c-Si, (Cu$_\text{i}$ + Ge$_\text{Si}$) complex, charge 0, spin 1/2, about C2v symmetry, nucleus: Si with 3 Si at 2.35 to 2.38 Å, 1 Ge at 2.44 Å and 1 Cu at 2.45 Å, 2.45 Å from the atom with the most spin, mean of 2 alike / PBEsol on HSE06 geometries (remark: probably depends on the cell's size) / atomic spin population (Voronoi partitioning): 0.015 electrons